Simulation summary

compound, space group, case, theory, result
tetragonal Cr2LaSi2, I4/mmm, -, DFT (r2SCAN), net magnetization 0.0 μ_B/atom
GaHfN, Pma2, no spin, DFT (r2SCAN), ΔHf -1.2 eV per atom
hexagonal WTiS4, P6_3/mmc, -, r2SCAN+rVV10, cell volume per atom 19 A^3/atom
tetragonal ScPd2O4, I4_1/a, -, DFT (r2SCAN), net magnetization 0.0 μ_B/atom
orthorhombic Ti3Ba3H2O6, Cmcm, -, DFT (r2SCAN), shear modulus μ 59 GPa; elastic modulus 148 GPa
trigonal Al2Mn6NbTi3, P3m1, (20-21) surface plane, DFT (r2SCAN), surface energy 2.2 J m⁻²
InSbO3, P41, -, r2SCAN+rVV10, computed band gap 3.0 eV
hexagonal Ti2CO2, P-6m2, -, r2SCAN+rVV10, cell volume per atom 12 A^3/atom
monoclinic IrLuO4, P2_1/c, -, hybrid DFT (HSE06), net magnetization 0.0 μ_B/atom
FeNi4GaTe2, R3m, -, DFT (r2SCAN), highest magnetic moment on any atom 3.27 Bohr magnetons; magnetization 0.00 T; magnitude of the spin polarisation P at the Fermi energy 0.00 %; energy gain of the FM state over the most stable alternative spin configuration -89 meV per magnetic atom
triclinic ZnRu2Ba2Sb4, P-1, -, DFT (r2SCAN), net magnetization 0.0 μ_B/atom
tetragonal MgCu2SiTe4, I-4, -, r2SCAN+rVV10, net magnetization 0.0 μ_B/atom
orthorhombic GaBeMn4B4, Pmmm, -, DFT (r2SCAN), highest magnetic moment on any atom 2.59 Bohr magnetons; magnetization 0.00 T; magnitude of the spin polarisation P at the Fermi energy 0.00 %; energy gain of the FM state over the most stable alternative spin configuration -71.4 meV per magnetic atom
cubic Mn4C3N, P-43m, -, DFT (r2SCAN), highest magnetic moment on any atom 2.20 Bohr magnetons; magnetization 1.24 T; magnitude of the spin polarisation P at the Fermi energy 2 %; energy gain of the FM state over the most stable alternative spin configuration 53 meV per magnetic atom
NaLaRu3OsAs4, P2, -, DFT (r2SCAN), crystallographic density Dx 8.43 g/cm^3; decomposition energy (negative if stable) 84 meV per atom; cohesive energy Ec 4.92 eV per atom; DOS at the Fermi level 0.37 per eV per atom
monoclinic SnNiSb2S6, P2_1/c, ISPIN = 1, r2SCAN+rVV10, cell volume per atom 22 A^3/atom